DFT results

1. calcium copper arsenide CaCu$_{6}$As$_{4}$ (space group I4/mmm, No. 139): r²SCAN interband ε$_{2}$ at 0.5 eV 45, interband ε$_{2}$ at 0.75 eV 25, interband ε$_{2}$ at 1 eV 14, interband ε$_{2}$ at 1.25 eV 13, interband ε$_{2}$ at 1.5 eV 13, interband ε$_{2}$ at 2 eV 9.7